Q: What does AM05 give for uranium diarsenide in #62?
A: The magnetic moment per atom is 0.64 Bohr magnetons per atom.

Q: What does r²SCAN give for RuInO₄ (ruthenium indium oxide) in #14?
A: The magnetic moment per atom is 0.48 Bohr magnetons per atom.

Task: estimate the GGA-PBEsol result for CrV2NbN4 in C2/m.
Answer: magnetic moment per atom 0.33 Bohr magnetons per atom

Task: estimate the HSEsol result for Zr5CrN6 in C2/m (remark: not the ground state).
Answer: magnetic moment per atom 0.23 Bohr magnetons per atom

Task: estimate the HSE06 result for NiO in I4/mmm (spins up-up-down).
Answer: magnetic moment per atom 0.33 Bohr magnetons per atom

Task: estimate the r²SCAN result for Sc₄Ti₂N (scandium titanium nitride) in #139.
Answer: magnetic moment per atom 0.88 Bohr magnetons per atom

Q: What does LAK give for Mg₃ZnV₂O₈ (magnesium zinc vanadium oxide) in #166?
A: The magnetic moment per atom is 0.14 Bohr magnetons per atom.

Task: estimate the r²SCAN result for Nb3Fe8Zn in P3m1 (remark: not the ground state).
Answer: magnetic moment per atom 1.15 Bohr magnetons per atom

Task: estimate the LAK result for neodymium gallium oxide in #62 (+1% biaxial strain in the (001) plane).
Answer: magnetic moment per atom 0.60 Bohr magnetons per atom

Q: What does r²SCAN give for RuCoNiCu2Al5 in Amm2 (-3.6% uniaxial strain along [001])?
A: The magnetic moment per atom is 0.05 Bohr magnetons per atom.

Task: estimate the r²SCAN result for NdAlSi₂ (neodymium aluminum silicide) in #164 (+2.4% biaxial strain in the (0001) plane, other dimensions held) (remark: doubtful: the cell isn't fully relaxed).
Answer: magnetic moment per atom 0.86 Bohr magnetons per atom

Q: What does optPBE-vdW give for Na₂Mn₃Cl₈ (sodium manganese chloride) in #166 (spins parallel)?
A: The magnetic moment per atom is 1.15 Bohr magnetons per atom.

Q: What does GGA-PBEsol give for LaNi₂S₄ (lanthanum nickel sulfide) in #88?
A: The magnetic moment per atom is 0.13 Bohr magnetons per atom.

Task: estimate the GGA-PBEsol result for NiCo₆Al intermetallic in #123.
Answer: magnetic moment per atom 1.14 Bohr magnetons per atom

Task: estimate the GGA-PBEsol result for MgNi₂O₃ (magnesium nickel oxide) in #71 (remark: not the ground state).
Answer: magnetic moment per atom 0.60 Bohr magnetons per atom

Task: estimate the HSE06 result for HfTi₂Cr₂N₅ (hafnium titanium chromium nitride) in #160 (+2.4% biaxial strain in the (0001) plane, other dimensions held).
Answer: magnetic moment per atom 0.55 Bohr magnetons per atom

Q: What does r²SCAN give for U₄Ir₄TlIn intermetallic in #83 (+2.25% biaxial strain in the (001) plane)?
A: The magnetic moment per atom is 0.79 Bohr magnetons per atom.

Task: estimate the PBE+U result for SrTi2V2O9 in P1.
Answer: magnetic moment per atom 0.14 Bohr magnetons per atom

Q: What does HISS give for CoPt₂Ni₈ intermetallic in #12 (-1% biaxial strain in the (010) plane)?
A: The magnetic moment per atom is 0.87 Bohr magnetons per atom.

Q: What does LDA give for Na2CoSe2 in Ibam (spins 120° spiral)?
A: The magnetic moment per atom is 0.00 Bohr magnetons per atom.

Q: What does r²SCAN give for GdCdAsO in P4/nmm (on the lattice of GdZnAsO)?
A: The magnetic moment per atom is 1.75 Bohr magnetons per atom.

Q: What does GGA-PBEsol give for manganese aluminium boride MAB phase (spins up-up-down)?
A: The magnetic moment per atom is 0.12 Bohr magnetons per atom.

Q: What does HSEsol give for Sr₂MnO₃ (strontium manganese oxide) in #15 (remark: not the ground state)?
A: The magnetic moment per atom is 0.83 Bohr magnetons per atom.

Q: What does SOGGA give for V₄Pd₃Pt intermetallic in #42 (on the lattice of Ti4Pd3Pt)?
A: The magnetic moment per atom is 0.23 Bohr magnetons per atom.

Q: What does r²SCAN give for NbWRu₂Co₂ intermetallic in #44?
A: The magnetic moment per atom is 0.67 Bohr magnetons per atom.

Q: What does HSE06 give for MgCu₂F₆ (magnesium copper fluoride) in #162?
A: The magnetic moment per atom is 0.22 Bohr magnetons per atom.

Task: estimate the LAK result for TiTaO₄ (titanium tantalum oxide) in #119 (+0.8% biaxial strain in the (001) plane).
Answer: magnetic moment per atom 0.14 Bohr magnetons per atom

Task: estimate the LDA result for Ni5Au3 in Cmmm.
Answer: magnetic moment per atom 0.24 Bohr magnetons per atom

Q: What does LDA give for Co₄PdNi intermetallic in #187?
A: The magnetic moment per atom is 1.31 Bohr magnetons per atom.

Task: estimate the GGA-PBEsol result for MnCoNi14 in Amm2 (-1.2% uniaxial strain along [010]).
Answer: magnetic moment per atom 0.82 Bohr magnetons per atom

Q: What does WC give for MnAu₃ intermetallic in #221 (remark: not the ground state)?
A: The magnetic moment per atom is 1.09 Bohr magnetons per atom.

Q: What does HSE06 give for Hf3Fe in Pm-3n (remark: not the ground state)?
A: The magnetic moment per atom is 0.18 Bohr magnetons per atom.